Formula, System, Theory, Remark, Result
amorphous In-Ga oxide (In:Ga = 1:2), "O atom (bonded to 3 In; to 3 In and 1 Ga without the defect; 2.15 Å from the defect) at an O vacancy holding one H (charge +1; as H on metal; the missing O was bonded to 3 In and 1 Ga; nearest metals Ga at 1.9 Å, In at 2.1 Å, In at 2.3 Å, In at 2.7 Å and In at 3.6 Å)", DFT-r2SCAN, such values missed their lab check; a learned potential made the glass, ¹⁷O quadrupolar coupling constant C_Q 4.77 MHz; asymmetry η_Q of the quadrupole coupling tensor 0.52
amorphous In-Ga-Zn oxide (In:Ga:Zn = 1:3:6), "O atom (bonded to 1 In, 2 Ga and 1 Zn; 3.92 Å from the defect) at an O vacancy holding one H (charge +1; as H on metal; the missing O was bonded to 3 In and 1 Zn; nearest metals In at 2.2 Å, In at 2.5 Å, Zn at 2.5 Å, In at 2.5 Å and In at 3.0 Å)", LAK on r2SCAN geometries, such values missed their lab check; a learned potential made the glass, ¹⁷O quadrupolar coupling constant C_Q -1.42 MHz